First-principles data

SnSi<sub>7</sub>C<sub>3</sub>Ge<sub>5</sub> (#160); SCAN+rVV10 (remark: doubtful: it includes the strain energy of another functional's geometry); formation energy: 0.34 eV atom⁻¹
MoW<sub>2</sub>S<sub>2</sub>Se<sub>4</sub> (#156); GFN1-xTB (tight binding) (remark: doubtful: it relaxed to a cell whose proportions differ from the given one's by over 8%); average volume per atom: 18.8 Å³ per atom
Al<sub>4</sub>CuCo<sub>2</sub> (#12); DFT-r2SCAN; DOS near E<sub>F</sub> (about ±0.2 eV): 0.495 states/eV per atom; spin polarization near E<sub>F</sub>: -46.42 %; VRH shear modulus G: 54.32 GPa; Hill-averaged Young's modulus: 140.2 GPa; highest spin magnetic moment among all atomic sites: 1.250 μB; ν (Hill average): 0.290
Co<sub>6</sub>BaAs<sub>2</sub> (#123); MGGAC; net spin moment: 1.14 μB per atom
ordered PbCdS<sub>1.5</sub>Se<sub>0.5</sub> (#25); DFT-PBEsol (remark: doubtful); electron band mass: 0.33 m_0
PbFe (#191); DFT-PBEsol; formation energy: 0.33 eV atom⁻¹
In<sub>2</sub>Mn (#123); PET-OMat-S (machine-learned potential); average volume per atom: 20.2 Å³ per atom
ordered Cd<sub>0.4</sub>Hg<sub>0.6</sub>S<sub>0.4</sub>Te<sub>0.6</sub> (#44), under 6 GPa pressure; PET-OMAD-S (machine-learned potential); average volume per atom: 22.4 Å³ per atom